First-principles data

When Al15Ga33N48:Sn at a strain of +2% is calculated with HSE (32% exact exchange), the formation energy ΔEf from strain-free parent binaries is 12 meV per cation. When Se in Al38Ga8In2N48 at +0.6% strain is calculated with HSE (32% exact exchange), the formation energy ΔEf from strain-free parent binaries is 28 meV per cation. We ran HSE (32% exact exchange) on Al39Ga9N48:Se at a strain of +0.5% and found that its formation energy ΔEf from strain-free parent binaries is 4 meV per cation. When Al28Ga20N48:Sn at a strain of +1% is calculated with HSE (32% exact exchange), the formation energy ΔEf from strain-free parent binaries is 8 meV per cation. When C in Al44Ga2In2N48 at +2% strain is calculated with HSE (32% exact exchange), the formation energy ΔEf from strain-free parent binaries is 36 meV per cation. We ran HSE (32% exact exchange) on Al18Ga28In2N48:C at a strain of +2% and found that its formation energy ΔEf from strain-free parent binaries is 33 meV per cation. When Al18Ga28B2N48:Se at a strain of −1% is calculated with HSE (32% exact exchange), the formation energy ΔEf from strain-free parent binaries is 93 meV per cation. We ran HSE (32% exact exchange) on Se in Al27Ga21N48 and found that its formation energy ΔEf from strain-free parent binaries is 11 meV per cation. We ran HSE (32% exact exchange) on an impurity atom of carbon in the Al20Ga22In6N48 lattice and found that its formation energy ΔEf from strain-free parent binaries is 65 meV per cation. When Al22Ga26N48:Sn at a strain of +2% is calculated with HSE (32% exact exchange), the formation energy ΔEf from strain-free parent binaries is 16 meV per cation. We ran HSE (32% exact exchange) on Al32Ga16N48:C at a strain of −1% and found that its formation energy ΔEf from strain-free parent binaries is 25 meV per cation. When Al35Ga10B3N48:Si at a strain of +1% is calculated with HSE (32% exact exchange), the formation energy ΔEf from strain-free parent binaries is 114 meV per cation.